Simulation summary

Q: What does LDA give for a 2D form of TlI (under an in-plane biaxial strain of +3%)?
A: The VBM depth below vacuum is 5.44 eV.

Q: What does r²SCAN give for a 2D form of Mo2SeS3 (under an in-plane biaxial strain of +0.8%) (remark: doubtful)?
A: The VBM depth below vacuum is 5.78 eV.

Task: estimate the LDA result for a 2D form of ZrSn3S8.
Answer: VBM depth below vacuum 6.80 eV

Task: estimate the PBE+rVV10L result for a 2D form of Mo2SSe3 (in-plane uniaxial ε = -1%, ⊥ shortest lattice translation) (remark: doubtful).
Answer: VBM depth below vacuum 5.29 eV

Q: What does HSE06@PBE give for a sheet of As2S3 (-1% uniaxial strain in its plane, at right angles to a shortest lattice vector)?
A: The VBM depth below vacuum is 6.18 eV.

Q: What does r²SCAN give for a 2D form of HfZrSe3Te (under an in-plane biaxial strain of -0.5%)?
A: The VBM depth below vacuum is 5.01 eV.

Q: What does r²SCAN give for a 2D form of Zr2SSe3?
A: The VBM depth below vacuum is 6.08 eV.

Task: estimate the PBE result for a sheet of MoWS4 (+1.5% uniaxial strain in its plane, at right angles to a shortest lattice vector).
Answer: VBM depth below vacuum 5.81 eV

Q: What does PBEsol give for a 2D form of GaS?
A: The VBM depth below vacuum is 6.32 eV.

Q: What does LDA give for a sheet of MoTe2?
A: The VBM depth below vacuum is 5.15 eV.

Task: estimate the PBE result for a 2D form of BiSbSe3.
Answer: VBM depth below vacuum 5.63 eV

Task: estimate the WC result for a 2D form of BSb.
Answer: VBM depth below vacuum 4.57 eV

Task: estimate the LDA result for a 2D form of BiOI.
Answer: VBM depth below vacuum 6.43 eV

Q: What does PBEsol give for a 2D form of BiSb3Se4Te2?
A: The VBM depth below vacuum is 5.63 eV.

Q: What does PBE give for a sheet of MoW3Se8 (+1% biaxial strain in its plane)?
A: The VBM depth below vacuum is 5.20 eV.

Task: estimate the PBEsol result for a 2D form of SbI3 (under an in-plane biaxial strain of -1.6%).
Answer: VBM depth below vacuum 6.02 eV

Q: What does PBEsol give for a 2D form of WS2?
A: The VBM depth below vacuum is 5.73 eV.

Task: estimate the r²SCAN result for a 2D form of SnSb2Te4 (under an in-plane biaxial strain of -0.8%).
Answer: VBM depth below vacuum 4.91 eV

Q: What does PBE0@PBE give for a 2D form of SnBiSbTe4?
A: The VBM depth below vacuum is 5.47 eV.

Q: What does HSE06 give for a 2D form of W2MoS6?
A: The VBM depth below vacuum is 6.17 eV.

Q: What does PW91 give for a 2D form of InSe (under an in-plane biaxial strain of -1.5%)?
A: The VBM depth below vacuum is 6.08 eV.

Q: What does HSE03 give for a 2D form of Pt4S5Te2Se (remark: doubtful)?
A: The VBM depth below vacuum is 5.42 eV.

Task: estimate the PBE+D4 result for a 2D form of Bi2Sb2SeTe2S3 (remark: doubtful).
Answer: VBM depth below vacuum 4.97 eV

Q: What does PBE give for a 2D form of SnSe2 (under an in-plane biaxial strain of -1.2%)?
A: The VBM depth below vacuum is 5.93 eV.